Computed values

Task: estimate the transition-state theory on r2SCAN+rVV10 with PBEsol's prefactor result for a single Cr adatom at a close-packed step on vicinal Rh(100) (remark: this method missed its lab check on barriers; the program warned about an electronic state; functionals disagree on its spin; the slab's magnetism may be an artefact).
Answer: step-down hop rate per path at 25 °C 1.5e-05 s⁻¹, step-down hop rate per path at 100 °C 0.050 s⁻¹, step-down hop rate per path at 250 °C 490 s⁻¹ and step-down hop rate per path at 400 °C 81000 s⁻¹

Q: What does TASK give for an O vacancy with added 2 H near the interface of SiO2 on Si(001) (model 2) (d_int = 0.8 Å (in Si, from interface #1)) (remark: one site in one model; one charge is only metastable; the same calculation in HSE06 missed its lab check)?
A: The energy of the +2/0 charge transition level above the valence-band maximum of silicon is -0.79 eV, the energy of the +1/0 charge transition level above the valence-band maximum of silicon is -1.60 eV, the energy of the 0/-1 charge transition level above the valence-band maximum of silicon is 2.78 eV and the energy of the 0/-2 charge transition level above the valence-band maximum of silicon is 1.82 eV.